crystal & case & functional & remark & change in work function after coating (Δφ) [eV] \\
\hline
bare RuAl(110) & ordered monolayer of the alcohol C18H38O (R-OH → RO* + ½ H2, R = octadecyl), 5.32 molecules per nm², 2 per cell & BEEF-vdW on rev-vdW-DF2 geometries & this kind of calculation missed its lab check; r2SCAN+rVV10's magnetism here may be an artefact; such changes were mostly too negative & -2.12 \\